DFT results

CaZnGe [P31m, trigonal], neutral zinc antisite on the germanium site (ZnGe) (3-fold site), 27-atom cell by TM → density of states within about 0.4 eV of the Fermi energy 0.239 states/eV per atom
Zr2Sb [I4/mmm, tetragonal], neutral zirconium vacancy (VZr) (8-fold site), 30-atom cell by GAM → density of states within about 0.4 eV of the Fermi energy 0.772 states/eV per atom